Simulation summary

When Hf2ZrCN (R3m) is calculated with optB88-vdW, the density of states within about 0.4 eV of the Fermi level is 0.527 states/eV per atom. We ran r²SCAN on Y2TiAlN4 (P-42m) and found that its density of states within about 0.4 eV of the Fermi level is 0.307 states/eV per atom. We ran revPBE on orthorhombic CoIrGa6 (Pmn21, no. 31) and found that its density of states within about 0.4 eV of the Fermi level is 0.379 states/eV per atom and its energy of mixing from IrGa3 and CoGa3 in the P42/mnm structure is -7.314 meV/atom. We ran PBEsol on gallium substituting for tin (GaSn) (site 2 of 6) in trigonal Sn6C5Ge (P3m1, no. 156) (1 in 18) and found that its density of states within about 0.4 eV of the Fermi level is 0.104 states/eV per atom. We ran PBEsol on a neutral zirconium-on-aluminum antisite defect (ZrAl) in trigonal Zr4Al2CN (P-3m1, no. 164) (32-atom cell) and found that its density of states within about 0.4 eV of the Fermi level is 0.494 states/eV per atom. When trigonal WMoB (P3m1, no. 156) is calculated with PBEsol, the density of states within about 0.4 eV of the Fermi level is 0.400 states/eV per atom. When bromine substituting for oxygen (BrO) (next to 2 Ta and 1 W) in orthorhombic TaWO4 (Cmmm, no. 65) (6.25% Br) is calculated with r²SCAN, the density of states within about 0.4 eV of the Fermi level is 0.423 states/eV per atom. We ran SCAN on neutral interstitial germanium (Ge_i) in tetragonal Ba5Ge3 (P4/ncc, no. 130) (32-atom cell) and found that its density of states within about 0.4 eV of the Fermi level is 0.536 states/eV per atom. When trigonal SrSi2 (P-3m1, no. 164) is calculated with PBE, the density of states within about 0.4 eV of the Fermi level is 0.254 states/eV per atom. We ran PBE on tetragonal CaGaN (P4/nmm, no. 129) and found that its density of states within about 0.4 eV of the Fermi level is 0.164 states/eV per atom. When tetragonal Sr2HfRuO6 (I4/m, no. 87) is calculated with PBE, the density of states within about 0.4 eV of the Fermi level is 0.283 states/eV per atom, the spin polarisation near the Fermi level is -70.65 % and the largest spin moment on one atom is 1.399 μB. We ran LDA on indium substituting for germanium (InGe) (site 5 of 7) in trigonal Ge7C (P3m1, no. 156) (1 in 28) and found that its density of states within about 0.4 eV of the Fermi level is 0.168 states/eV per atom.